First-principles data

r²SCAN run on germanium-doped AlP (F-43m) with a dopant concentration of 7.6×10²⁰ atoms/cm³ (3.12% of the phosphorus replaced), periodic array of neutral dopants, at the undoped r2SCAN lattice, site symmetry -43m (remark: not checked against measurements; another form is close in energy, and other methods may prefer it) finished: mean bond distance between the germanium atom and its first neighbours = 2.442 Å, magnitude of the Ge off-centring from the lattice site = 0.00 Å, magnetic moment per dopant atom = 0.93 Bohr magnetons, ⟨d_NN⟩ of the replaced atom in the pure host = 2.372 Å, mean normal strain (ε_xx + ε_yy + ε_zz)/3 on freeing the cell = 0.178 %, doping-induced linear strain coefficient β (ε = βN) = 2.34 Å3